r²SCAN+U, quasi-harmonic to first order run on tetragonal MgTiTeO6 [P4_2nm] finished: mean linear thermal expansion at 300 K by r2SCAN+U = 5.4 10⁻⁶/K, mean linear thermal expansion from 300 to 1000 K by r2SCAN+U = 7.1 10⁻⁶/K, mean Grüneisen parameter at 300 K by r2SCAN+U = 1.05, thermal pressure coefficient at 300 K by r2SCAN+U = 2.88 MPa/K
r²SCAN+U, quasi-harmonic to first order run on orthorhombic BaMn2O3 [Immm] finished: mean linear thermal expansion at 300 K by r2SCAN+U = 12.2 10⁻⁶/K, mean linear thermal expansion from 300 to 1000 K by r2SCAN+U = 13.4 10⁻⁶/K, mean Grüneisen parameter at 300 K by r2SCAN+U = 1.57, thermal pressure coefficient at 300 K by r2SCAN+U = 3.97 MPa/K